Crystal; Space group; Method; Lattice constant a [Å]; Unit cell dimension c [Å]
rhombohedral ordered Sc₀.₈In₀.₂N; R3̄m; DFT-PBE; 3.225; 39.21